DFT results

hexagonal BN, complex of a Be dopant on a B site and a Si dopant on a B site, at the measured lattice, charge -1, spin 1/2, about C1 symmetry, nucleus: N with 3 B at 1.44 to 1.45 Å, 3.17 Å from the atom with the most spin
functional: PBEsol on HSE06 geometries
remark: this charge is never the stable one
isotropic part of the nitrogen-14 hyperfine tensor: 12.7 MHz
¹⁴N dipolar HFCC A_dip (A∥ = A_iso + 2A_dip): 2.37 MHz
CQ(¹⁴N): 0.08 MHz
∫(ρ↑ − ρ↓) dV over the atom's Voronoi cell: 0.062 electrons

AlN, complex of a Zr dopant on an Al site and a Zr dopant on an Al site, charge -1, spin 1/2, about Cs symmetry, nucleus: N with 3 Al at 1.87 to 1.88 Å and 2 Zr at 2.17 to 2.62 Å, 2.62 Å from the atom with the most spin
functional: r2SCAN on HSE06 geometries
remark: in a test radical the isotropic part was over 25% off the all-electron value
isotropic part of the nitrogen-14 hyperfine tensor: 1.02 MHz
¹⁴N dipolar HFCC A_dip (A∥ = A_iso + 2A_dip): 1.53 MHz

β-Si3N4, Pd dopant on a Si site, charge -1, spin 3/2, about Cs symmetry, nucleus: N with 2 Si at 1.68 Å and 1 Pd at 1.95 Å, 1.95 Å from the atom with the most spin
functional: PBEsol on HSE06 geometries
remark: the ground state is unsure
isotropic part of the nitrogen-14 hyperfine tensor: 10.0 MHz
¹⁴N dipolar HFCC A_dip (A∥ = A_iso + 2A_dip): -3.09 MHz
CQ(¹⁴N): -1.03 MHz
∫(ρ↑ − ρ↓) dV over the atom's Voronoi cell: 0.384 electrons

GaN, complex of a Li dopant on a Ga site and a H interstitial, charge +1, spin 1, about Cs symmetry, nucleus: N with 4 Ga at 1.94 to 1.96 Å, 3.0 Å from the atom with the most spin, mean of 2 alike
functional: HSE06
isotropic part of the nitrogen-14 hyperfine tensor: 1.75 MHz
¹⁴N dipolar HFCC A_dip (A∥ = A_iso + 2A_dip): 1.69 MHz
CQ(¹⁴N): 0.40 MHz
EFG asymmetry (Vxx − Vyy)/Vzz: 0.19
∫(ρ↑ − ρ↓) dV over the atom's Voronoi cell: 0.060 electrons
PAW-sphere s spin population of the atom: 0.002 electrons